{"formula": "Li4In2SbAs", "sg": "P4/mmm", "case": "1 + 1 superlattice", "xc": "DFT-PBEsol", "energy of formation [eV per atom]": -0.35}
{"formula": "TaP2", "sg": "C2/m", "xc": "DFT (LDA)", "remark": "doubtful: it includes the strain energy of another functional's geometry", "energy of formation [eV per atom]": -0.77}
{"formula": "HfZrVN3", "sg": "P3m1", "xc": "PET-OMat-S (machine-learned potential)", "energy of formation [eV per atom]": -1.52}
{"formula": "CoRh", "sg": "P4/nmm", "case": "superlattice, 2/2 stacking", "xc": "DFT-PBE", "energy of formation [eV per atom]": 0.06}
{"formula": "ZrTe2", "case": "freestanding sheet", "xc": "SevenNet-l3i5 (machine-learned potential)", "remark": "doubtful: it includes the strain energy of another functional's geometry", "energy of formation [eV per atom]": -0.87}
{"formula": "NiAuMgZn", "sg": "P4/mmm", "case": "superlattice, 2/2 stacking", "xc": "MACE-MPA-0 (machine-learned potential)", "energy of formation [eV per atom]": -0.27}
{"formula": "NbW2CrAsP", "sg": "Pm", "case": "superlattice, 2/2 stacking", "xc": "PET-OMat-S (machine-learned potential)", "energy of formation [eV per atom]": -0.14}
{"formula": "Bi2Se2Te", "case": "freestanding sheet", "xc": "DFT-r2SCAN", "remark": "doubtful: it includes the strain energy of another functional's geometry", "energy of formation [eV per atom]": -0.32}
{"formula": "Ga2AlInO6", "sg": "Cm", "case": "superlattice, 1/1 stacking", "xc": "SevenNet-l3i5 (machine-learned potential)", "energy of formation [eV per atom]": -2.04}
{"formula": "TaCrP2", "sg": "Imm2", "xc": "DFT-PBEsol", "remark": "doubtful: it includes the strain energy of another functional's geometry", "energy of formation [eV per atom]": -0.67}
{"formula": "TaNbW2Ge2Si6", "sg": "Pm", "case": "superlattice, 1/1 stacking", "xc": "PET-MAD-S 1.6 (machine-learned potential)", "energy of formation [eV per atom]": -0.27}
{"formula": "Mo2NiAg", "sg": "Pmm2", "xc": "DFT-PBE", "energy of formation [eV per atom]": 0.34}